DFT results

We ran rev-vdW-DF2 on the reaction Ti(N(CH3)2)4* → Ti(CH3NCH2)(N(CH3)2)3* + H* on Si-terminated C54-TiSi2(111) precovered with 13.2 H per nm² (1.82 nm² cell) (remark: this method missed its lab check on clean surfaces' barriers; the layer has a lower arrangement that the search missed; the surface itself rearranges; counts from the reactant's rearranged layer; the search may have missed a lower arrangement of the layer; may include a further rebuilding of the surface; any barrier to entering the layer is left out) and found that its ETS relative to the gas-phase reactant is -0.44 eV. We ran PBEsol on anatase TiO2 with 1 Y for Ti and 1 Sb for Ti in 16 formula units (lowest arrangement found, stress-free, space group C2, the ideal anatase cell's axes a ≤ b) (remark: not checked against measurements; includes local shifts around the defects) and found that its mean polar off-centring of titanium along the a axis is 0.008 Å, its polar displacement parallel to b averaged over titanium sites is 0.008 Å and its average polar displacement of Ti along c is 0.000 Å. When a free-standing (100) film of 8 cation layers cut from tetragonal (P42/nmc) ZrO2 (indexed on a 3.6 × 3.6 × 5.2 Å cell, 2×1 cell, bare) is calculated with r²SCAN+rVV10 (remark: not checked against measurements; it may have no barrier to the lower form; only metastable), the layer-resolved ECoN, cation layer 1 from the higher-E_vac surface is 4.3, the layer-resolved ECoN, cation layer 2 from the higher-E_vac surface is 6.4, the layer-resolved ECoN, cation layer 3 from the higher-E_vac surface is 6.5, the layer-resolved ECoN, cation layer 4 from the higher-E_vac surface is 6.6, the layer-resolved ECoN, cation layer 5 from the higher-E_vac surface is 6.6 and the layer-resolved ECoN, cation layer 6 from the higher-E_vac surface is 6.9. When Lomer edge dislocation with an Zr interstitial in Si (No. 227) (Burgers vector 1/2⟨110⟩, line along ⟨110⟩, glide plane (001), core structure: 5/7 ring, one defect per 15.4 Å of line) is calculated with dielectric-dependent r²SCAN hybrid on r²SCAN geometries (remark: the same calculation in r2SCAN missed its lab check; may be much too strong, as the cell's other dislocations add to the shear; the crystal between the cell's cores is strongly sheared), the defect–dislocation binding energy at midgap EF, q = 0 at the core and q = +1 in the bulk, positive for attraction is 1.86 eV. We ran r²SCAN+rVV10//rev-vdW-DF2 on the reaction Al(N(CH3)2)2(acac)* → Al(N(CH3)2)(acac)* + N(CH3)2* on Al/Cu-terminated η2-CuAl(001) (axes b < c < a) (acac: acetylacetonate) (remark: this method puts whole depositions too far uphill) and found that its energy change of the surface reaction, each species adsorbed on its own is -0.14 eV. When the aqueous oxidation of the Si-H bond of SiH(NH2)2-H (a cluster model of hydrogen-rich nitride or polysilazane) by peracetic acid (3 further explicit waters, etchant at 1 mol/L, multistep oxidation) is calculated with ωB97M-V/C-PCM//B3LYP-D4 (remark: this method missed its lab check; no saddle was found, so a constrained structure stands in for it; in ωB97M-V/SMD it lies below a neighboring minimum, so is no barrier from that side), the ΔG_TS1 relative to the sum of the isolated reactants (Si–O bond making, T = 25 °C) is 33.8 kJ mol⁻¹. We ran HSE06 on an O vacancy holding two H (charge +1; as H2; the missing O was bonded to 2 Ga and 2 Zn; nearest metals Ga at 2.2 Å, Ga at 2.3 Å, Zn at 2.3 Å, Zn at 2.4 Å and Zn at 3.4 Å) in a-Ga-Zn-O (cation ratio Ga:Zn = 2:1) (remark: not checked against measurements; a learned potential made the glass) and found that its energy of charge state q minus the mean energy of states q−1 and q+1 (q is never stable when positive) is 1.69 eV. We ran harmonic transition-state theory on RPBE//rev-vdW-DF2 on decomposition of adsorbed CCHCH2CHCCHCHCO to adsorbed CHCHCCHCH2CHC and adsorbed CO on the Pt(111) surface and found that its log10(kf/s⁻¹) at 200 °C is 6.9, its log10(kf/s⁻¹) at 300 °C is 8.1, its log10(kf/s⁻¹) at 400 °C is 9.0 and its log10 kb (s⁻¹ per site, unit coverages) at 300 °C is 2.0.